Simulation summary

Crystal & Space group & Theory & Remark & net magnetic moment μ [μB per atom] \\
\hline
fluorite-type CoH$_{2}$ & - & DFT (r2SCAN) & - & 0.00 \\
Mo$_{2}$TaS$_{6}$ & P3m1 & DFT (r2SCAN) & the magnetic order is undecided & 0.07 \\
monoclinic RbH$_{2}$PO$_{4}$ & P2$_{1}$/m & r2SCAN+rVV10 & - & 0.00 \\
SrCa2Bi2 & P-3m1 & r2SCAN+rVV10 & - & 0.00 \\